Relaxed structures from a DFT study of Mn on Ga's site at the As core of the Lomer edge dislocation in GaAs (F-43m)

They can include metastable forms and reference structures, such as a clean host or a free molecule. Learned potentials proposed many of the starting structures, and made any amorphous part.

The defect in the dipole's cell (As280Ga279Mn, net moment 4 μB), relaxed in r2SCAN:
560
Lattice="19.9079 -20.1493 -2.0116 19.9108 20.1493 1.9971 0 0 16.0337" pbc="T T T"
Ga 19.946 -18.008 -0.003
As 22.044 -16.581 -0.002
As 18.055 -16.533 0.004
Ga 20.438 -12.283 -0.009
Ga 24.424 -12.286 -0.016
Ga 16.554 -12.143 -0.014
Ga 12.635 -11.976 -0.006
As 26.507 -10.885 -0.012
As 18.541 -10.758 -0.016
As 22.445 -10.817 -0.021
As 10.617 -10.671 -0.003
As 14.642 -10.677 -0.008
Ga 8.633 -6.675 -0.001
Ga 12.606 -6.673 -0.005
Ga 16.507 -6.562 -0.006
Ga 20.376 -6.482 -0.014
Ga 24.391 -6.459 -0.004
Ga 28.472 -6.377 -0.01
Ga 32.583 -6.379 -0.011
As 10.617 -5.363 -0.005
As 6.727 -5.223 -0.001
As 14.508 -5.222 -0.007
As 18.364 -5.037 -0.008
As 22.323 -5.027 -0.008
As 26.366 -4.966 -0.006
As 34.693 -4.976 -0.012
As 30.528 -4.854 -0.011
Ga 9.402 -1.238 -0.005
Ga 11.837 -1.239 -0.005
Ga 5.55 -0.821 -0.001
Ga 15.683 -0.822 -0.008
Ga 1.534 -0.741 0
Ga 19.696 -0.743 -0.008
Ga 23.731 -0.698 -0.009
Ga 37.32 -0.697 -0.013
Ga 27.822 -0.619 -0.01
Ga 33.232 -0.62 -0.012
As 19.55 -19.411 1.999
Ga 18.289 -15.102 1.997
Ga 22.254 -15.149 1.997
As 20.325 -13.68 2.006
As 24.342 -13.741 1.991
As 16.477 -13.518 1.995
Ga 18.537 -9.368 1.989
Ga 22.457 -9.377 1.985
Ga 26.498 -9.397 1.992
Ga 30.523 -9.403 1.992
Ga 10.618 -9.329 2.001
Ga 14.633 -9.332 1.996
As 8.606 -8.015 2.003
As 12.627 -8.015 1.999
As 16.584 -7.933 1.995
As 20.475 -7.903 1.993
As 24.464 -7.93 1.992
As 28.511 -7.877 1.993
Ga 10.621 -4.032 2.001
Ga 6.845 -3.862 2.004
Ga 14.395 -3.862 1.998
Ga 18.168 -3.627 1.996
Ga 22.135 -3.597 1.995
Ga 26.228 -3.515 1.997
Ga 34.828 -3.52 1.992
Ga 30.529 -3.361 1.994
As 8.794 -2.514 1.998
As 12.443 -2.515 1.999
As 5.118 -2.214 2.003
As 16.118 -2.213 1.996
As 20.054 -2.147 1.997
As 24.062 -2.116 1.996
As 36.988 -2.119 1.991
As 28.228 -2.019 1.996
As 32.826 -2.023 1.992
Ga 8.182 1.91 2
Ga 13.047 1.909 1.999
Ga 4.055 2.089 2.007
Ga 17.179 2.098 1.997
Ga 21.192 2.146 1.996
Ga 25.13 2.207 1.996
Ga 35.913 2.195 1.997
Ga 28.791 2.686 1.993
Ga 32.258 2.683 1.992
As 10.614 3.106 1.999
As 6.237 3.465 1.998
As 14.991 3.466 1.999
As 19.097 3.584 1.998
As 23.068 3.638 1.997
As 26.769 3.936 1.995
As 34.281 3.932 1.99
As 30.525 4.281 1.993
Ga 8.595 7.719 1.999
Ga 12.63 7.718 1.999
Ga 16.708 7.864 1.999
Ga 20.701 7.9 1.998
Ga 24.595 8.009 1.996
Ga 28.512 8.173 1.995
As 10.615 9.242 2
As 14.629 9.264 1.999
As 18.687 9.335 1.999
As 22.609 9.397 1.997
As 26.503 9.472 1.997
Ga 24.642 13.587 1.997
Ga 16.763 13.68 1.999
Ga 20.77 13.673 1.998
As 18.821 15.122 1.998
As 22.783 15.111 1.998
Ga 19.946 -18.008 4.001
As 22.041 -16.574 4
As 18.066 -16.518 3.999
Ga 20.442 -12.256 3.998
Ga 24.428 -12.29 3.998
Ga 16.551 -12.144 4.001
Ga 12.635 -11.977 4.004
As 26.508 -10.886 3.998
As 18.535 -10.754 3.998
As 22.453 -10.814 3.997
As 10.617 -10.671 4.005
As 14.642 -10.677 4.002
Ga 8.633 -6.674 4.008
Ga 12.604 -6.673 4.003
Ga 16.506 -6.565 3.999
Ga 20.375 -6.483 3.998
Ga 24.38 -6.473 3.998
Ga 28.468 -6.38 3.997
Ga 32.58 -6.38 3.997
As 10.616 -5.363 4.004
As 6.726 -5.222 4.008
As 14.509 -5.224 4.001
As 18.363 -5.039 3.999
As 22.322 -5.029 3.999
As 26.358 -4.975 3.998
As 34.691 -4.977 3.996
As 30.525 -4.856 3.997
Ga 9.401 -1.24 4.004
Ga 11.837 -1.24 4.004
Ga 5.554 -0.826 4.01
Ga 15.683 -0.822 4.001
Ga 1.536 -0.747 4.01
Ga 19.695 -0.742 4.001
Ga 23.731 -0.697 3.999
Ga 37.318 -0.701 3.996
Ga 27.823 -0.616 3.998
Ga 33.227 -0.623 3.998
As 7.748 0.525 4.003
As 13.484 0.527 4.003
As 3.675 0.686 4.009
As 17.557 0.696 4.001
As 21.588 0.747 4
As 25.625 0.82 4
As 35.419 0.81 3.998
As 31.767 1.345 3.997
As 29.281 1.35 3.998
Ga 10.611 4.634 4.004
Ga 6.398 4.908 4.004
Ga 14.827 4.909 4.003
Ga 18.883 5.008 4.002
Ga 22.851 5.054 4.001
Ga 26.68 5.309 3.999
Ga 34.375 5.305 3.994
Ga 30.528 5.581 3.997
As 8.578 6.212 4.004
As 12.649 6.212 4.003
As 16.793 6.41 4.003
As 20.813 6.477 4.002
As 24.664 6.633 4
As 28.517 6.84 3.999
As 32.538 6.84 3.996
Ga 14.639 10.754 4.004
Ga 18.685 10.781 4.003
Ga 22.609 10.79 4.002
Ga 26.513 10.818 4.001
As 16.676 12.218 4.003
As 20.668 12.249 4.002
As 24.562 12.218 4.001
As 12.629 12.272 4.004
Ga 22.979 16.524 4.002
Ga 19.008 16.552 4.003
As 21.09 18 4.001
As 19.549 -19.411 6.004
Ga 18.289 -15.102 6.002
Ga 22.253 -15.148 6.003
As 20.325 -13.679 5.988
As 24.342 -13.741 6.004
As 16.476 -13.518 6.007
Ga 18.536 -9.367 6.008
Ga 22.456 -9.378 6.01
Ga 26.498 -9.397 6.003
Ga 30.522 -9.403 6.001
Ga 10.617 -9.329 6.01
Ga 14.633 -9.332 6.007
As 8.606 -8.015 6.011
As 12.627 -8.015 6.007
As 16.583 -7.933 6.003
As 20.475 -7.903 6.004
As 24.464 -7.931 6.003
As 28.51 -7.877 6.001
Ga 10.62 -4.031 6.009
Ga 6.845 -3.863 6.014
Ga 14.395 -3.861 6.004
Ga 18.168 -3.627 6.003
Ga 22.135 -3.597 6.003
Ga 26.227 -3.515 5.999
Ga 34.827 -3.522 6
Ga 30.527 -3.363 6
As 8.793 -2.514 6.009
As 12.443 -2.515 6.009
As 5.118 -2.217 6.013
As 16.118 -2.213 6.005
As 20.054 -2.147 6.004
As 24.062 -2.116 6.003
As 36.988 -2.121 5.999
As 28.228 -2.019 6
As 32.823 -2.027 6
Ga 8.183 1.908 6.009
Ga 13.047 1.91 6.007
Ga 4.053 2.093 6.012
Ga 17.179 2.098 6.005
Ga 21.192 2.146 6.005
Ga 25.13 2.207 6.005
Ga 35.917 2.202 5.998
Ga 28.792 2.687 6.002
Ga 32.258 2.682 6.001
As 10.614 3.106 6.008
As 6.238 3.463 6.008
As 14.991 3.466 6.007
As 19.097 3.584 6.006
As 23.068 3.638 6.006
As 26.769 3.937 6.003
As 34.28 3.933 6
As 30.526 4.281 6.002
Ga 8.595 7.717 6.009
Ga 12.63 7.717 6.008
Ga 16.707 7.864 6.007
Ga 20.701 7.899 6.006
Ga 24.595 8.009 6.005
Ga 28.512 8.173 6.004
As 10.614 9.241 6.008
As 14.628 9.263 6.008
As 18.686 9.335 6.007
As 22.609 9.397 6.006
As 26.503 9.473 6.005
Ga 24.641 13.587 6.006
Ga 16.761 13.679 6.008
Ga 20.77 13.672 6.007
As 18.82 15.12 6.006
As 22.783 15.111 6.006
Ga 19.944 -18.007 8.006
As 22.042 -16.577 8.002
As 18.053 -16.534 7.994
Ga 20.436 -12.281 8.005
Ga 24.422 -12.285 8.012
Ga 16.553 -12.143 8.016
Ga 12.634 -11.976 8.013
As 26.507 -10.885 8.008
As 18.539 -10.756 8.011
As 22.444 -10.817 8.016
As 10.616 -10.671 8.014
As 14.642 -10.677 8.012
Ga 8.632 -6.674 8.017
Ga 12.605 -6.673 8.011
Ga 16.505 -6.561 8.004
Ga 20.376 -6.482 8.011
Ga 24.39 -6.459 8
Ga 28.472 -6.378 8.005
Ga 32.582 -6.38 8.005
As 10.616 -5.363 8.013
As 6.726 -5.223 8.018
As 14.508 -5.221 8.009
As 18.363 -5.037 8.007
As 22.323 -5.027 8.006
As 26.365 -4.967 8.002
As 34.692 -4.977 8.005
As 30.527 -4.855 8.005
Ga 9.401 -1.239 8.014
Ga 11.837 -1.239 8.013
Ga 5.553 -0.824 8.018
Ga 15.682 -0.822 8.01
Ga 1.535 -0.747 8.017
Ga 19.696 -0.743 8.009
Ga 23.731 -0.698 8.007
Ga 37.318 -0.701 8.003
Ga 27.822 -0.619 8.006
Ga 33.226 -0.624 8.003
As 7.747 0.526 8.014
As 13.484 0.529 8.011
As 3.673 0.688 8.014
As 17.557 0.696 8.009
As 21.588 0.746 8.008
As 25.624 0.819 8.008
As 35.418 0.809 7.998
As 29.28 1.348 8.006
As 31.766 1.344 8.005
Ga 10.611 4.634 8.012
Ga 6.397 4.909 8.014
Ga 14.827 4.909 8.011
Ga 18.883 5.008 8.01
Ga 22.85 5.054 8.01
Ga 26.679 5.309 8.008
Ga 34.374 5.305 8.006
Ga 30.528 5.581 8.006
As 8.578 6.212 8.014
As 12.648 6.212 8.012
As 16.793 6.41 8.011
As 20.812 6.477 8.011
As 24.664 6.633 8.009
As 28.517 6.84 8.008
As 32.537 6.839 8.006
Ga 14.639 10.754 8.012
Ga 18.684 10.78 8.012
Ga 22.609 10.79 8.01
Ga 26.513 10.818 8.01
As 16.675 12.218 8.012
As 20.668 12.249 8.011
As 24.562 12.218 8.01
As 12.629 12.272 8.012
Ga 22.979 16.521 8.011
Ga 19.007 16.55 8.011
As 21.09 17.996 8.01
As 19.548 -19.404 10.014
Ga 18.29 -15.115 9.986
Ga 22.229 -15.137 10.001
As 20.286 -13.696 9.982
As 24.329 -13.733 10.018
As 16.479 -13.522 10.017
Ga 18.533 -9.364 10.022
Ga 22.484 -9.357 10.021
Ga 26.504 -9.391 10.011
Ga 10.617 -9.329 10.018
Ga 14.635 -9.331 10.016
As 8.606 -8.016 10.02
As 12.626 -8.015 10.016
As 16.581 -7.925 10.008
As 20.479 -7.904 10.01
As 24.481 -7.91 9.999
As 28.517 -7.874 10.009
Ga 10.622 -4.031 10.017
Ga 6.845 -3.861 10.022
Ga 14.396 -3.861 10.013
Ga 18.168 -3.627 10.013
Ga 22.137 -3.599 10.012
Ga 26.227 -3.517 10.01
Ga 34.828 -3.521 10.009
Ga 30.529 -3.361 10.01
As 8.794 -2.514 10.017
As 12.444 -2.514 10.017
As 5.117 -2.214 10.022
As 16.118 -2.212 10.013
As 20.054 -2.148 10.013
As 24.063 -2.116 10.011
As 36.988 -2.119 10.008
As 28.228 -2.02 10.01
As 32.826 -2.023 10.009
Ga 8.182 1.911 10.019
Ga 13.047 1.911 10.016
Ga 4.054 2.092 10.019
Ga 17.179 2.098 10.014
Ga 21.192 2.146 10.013
Ga 25.13 2.206 10.013
Ga 35.911 2.194 9.999
Ga 28.791 2.685 10.011
Ga 32.257 2.682 10.009
As 10.613 3.106 10.017
As 6.236 3.466 10.019
As 14.991 3.466 10.015
As 19.097 3.584 10.014
As 23.068 3.638 10.014
As 26.768 3.936 10.012
As 34.279 3.931 10.01
As 30.524 4.28 10.01
Ga 8.594 7.719 10.018
Ga 12.63 7.718 10.017
Ga 16.707 7.864 10.016
Ga 20.701 7.899 10.015
Ga 24.595 8.009 10.014
Ga 28.511 8.173 10.012
As 10.614 9.242 10.017
As 14.628 9.264 10.016
As 18.686 9.335 10.016
As 22.608 9.397 10.014
As 26.503 9.473 10.014
Ga 24.641 13.586 10.015
Ga 16.762 13.679 10.016
Ga 20.77 13.672 10.016
As 18.821 15.12 10.016
As 22.783 15.11 10.016
Ga 19.943 -17.998 12.018
As 22.03 -16.558 12.017
As 18.066 -16.507 12.017
Mn 20.489 -12.276 12.011
Ga 24.424 -12.252 12.016
Ga 16.57 -12.131 12.017
Ga 12.634 -11.977 12.02
As 26.525 -10.881 12.015
As 22.476 -10.765 12.015
As 10.616 -10.671 12.022
As 14.64 -10.678 12.019
As 18.547 -10.749 12.011
Ga 8.633 -6.674 12.024
Ga 12.606 -6.673 12.02
Ga 16.507 -6.564 12.016
Ga 20.377 -6.484 12.015
Ga 24.388 -6.466 12.014
Ga 28.472 -6.377 12.014
Ga 32.583 -6.379 12.014
As 10.616 -5.363 12.021
As 6.726 -5.223 12.025
As 14.509 -5.222 12.018
As 18.364 -5.038 12.016
As 22.324 -5.028 12.016
As 26.364 -4.97 12.014
As 34.693 -4.976 12.013
As 30.528 -4.854 12.014
Ga 9.402 -1.238 12.021
Ga 11.837 -1.238 12.02
Ga 5.549 -0.82 12.027
Ga 15.682 -0.821 12.018
Ga 1.533 -0.741 12.026
Ga 19.696 -0.744 12.017
Ga 23.731 -0.699 12.016
Ga 37.319 -0.697 12.012
Ga 27.822 -0.619 12.015
Ga 33.232 -0.62 12.013
As 7.746 0.526 12.022
As 13.484 0.529 12.02
As 3.671 0.694 12.026
As 17.558 0.696 12.018
As 21.588 0.746 12.017
As 25.624 0.819 12.017
As 35.423 0.817 12.012
As 29.28 1.348 12.015
As 31.767 1.345 12.014
Ga 10.609 4.635 12.021
Ga 6.387 4.917 12.024
Ga 14.827 4.909 12.02
Ga 18.883 5.008 12.019
Ga 22.85 5.054 12.018
Ga 26.679 5.308 12.016
Ga 34.375 5.308 12.013
Ga 30.526 5.58 12.014
As 8.575 6.213 12.022
As 12.648 6.212 12.021
As 16.793 6.41 12.02
As 20.812 6.476 12.019
As 24.663 6.632 12.017
As 28.515 6.839 12.016
As 32.535 6.838 12.014
Ga 10.618 10.748 12.021
Ga 14.641 10.754 12.02
Ga 18.685 10.78 12.02
Ga 22.609 10.79 12.019
Ga 26.513 10.817 12.018
As 16.677 12.219 12.02
As 20.668 12.249 12.02
As 24.562 12.218 12.019
As 12.632 12.273 12.021
Ga 22.978 16.523 12.02
Ga 19.008 16.552 12.02
As 21.09 18 12.019
As 19.548 -19.404 14.022
Ga 18.295 -15.113 14.046
Ga 22.229 -15.14 14.038
As 20.293 -13.694 14.042
As 24.329 -13.735 14.011
As 16.481 -13.521 14.018
Ga 18.536 -9.367 14.005
Ga 22.487 -9.356 14.009
Ga 26.506 -9.39 14.018
Ga 10.618 -9.33 14.027
Ga 14.636 -9.331 14.021
As 8.606 -8.016 14.028
As 12.626 -8.014 14.023
As 16.582 -7.927 14.023
As 20.48 -7.904 14.02
As 24.483 -7.909 14.03
As 28.518 -7.873 14.02
Ga 10.623 -4.031 14.026
Ga 6.846 -3.861 14.029
Ga 14.396 -3.861 14.022
Ga 18.168 -3.627 14.02
Ga 22.137 -3.599 14.02
Ga 26.227 -3.517 14.02
Ga 34.829 -3.52 14.018
Ga 30.53 -3.36 14.018
As 8.795 -2.514 14.024
As 12.444 -2.514 14.025
As 5.118 -2.215 14.029
As 16.118 -2.212 14.022
As 20.054 -2.148 14.022
As 24.063 -2.116 14.021
As 36.989 -2.117 14.016
As 28.228 -2.02 14.02
As 32.827 -2.023 14.017
Ga 8.178 1.912 14.026
Ga 13.046 1.911 14.024
Ga 4.041 2.106 14.029
Ga 17.179 2.098 14.022
Ga 21.192 2.146 14.021
Ga 25.13 2.206 14.021
Ga 35.927 2.209 14.015
Ga 28.791 2.685 14.019
Ga 32.259 2.682 14.018
As 10.612 3.107 14.025
As 6.232 3.467 14.025
As 14.991 3.466 14.024
As 19.097 3.584 14.023
As 23.068 3.638 14.022
As 26.769 3.936 14.02
As 34.28 3.933 14.017
As 30.525 4.28 14.019
Ga 8.604 7.722 14.026
Ga 12.634 7.718 14.025
Ga 16.709 7.864 14.024
Ga 20.701 7.899 14.023
Ga 24.595 8.009 14.022
Ga 28.512 8.173 14.02
As 10.622 9.243 14.025
As 14.631 9.264 14.025
As 18.688 9.335 14.024
As 22.609 9.397 14.023
As 26.503 9.472 14.022
Ga 24.641 13.587 14.023
Ga 16.763 13.68 14.025
Ga 20.77 13.673 14.024
As 18.821 15.121 14.024
As 22.783 15.111 14.024
As 7.747 0.526 16.029
As 13.484 0.529 16.028
As 3.671 0.694 16.031
As 17.558 0.696 16.026
As 21.588 0.746 16.026
As 25.624 0.819 16.026
As 35.424 0.817 16.018
As 29.281 1.348 16.024
As 31.768 1.345 16.022
Ga 10.61 4.635 16.029
Ga 6.388 4.916 16.028
Ga 14.827 4.909 16.028
Ga 18.883 5.008 16.027
Ga 22.85 5.054 16.027
Ga 26.679 5.309 16.024
Ga 34.378 5.309 16.02
Ga 30.527 5.58 16.023
As 8.576 6.213 16.029
As 12.649 6.212 16.029
As 16.793 6.41 16.028
As 20.812 6.476 16.027
As 24.664 6.633 16.026
As 28.516 6.839 16.024
As 32.536 6.838 16.022
Ga 10.619 10.748 16.03
Ga 14.642 10.754 16.029
Ga 18.685 10.781 16.028
Ga 22.609 10.79 16.027
Ga 26.513 10.817 16.026
As 16.677 12.219 16.029
As 20.668 12.249 16.028
As 24.562 12.218 16.027
As 12.632 12.273 16.029
Ga 22.978 16.524 16.028
Ga 19.008 16.554 16.028
As 21.09 18.001 16.027
